Within r2SCAN meta-GGA, Pd5Cu5B2 (F-43m) (r2SCAN structure) is found to have a ρλ at constant λ of 22.5 ×10⁻¹⁶ Ω m².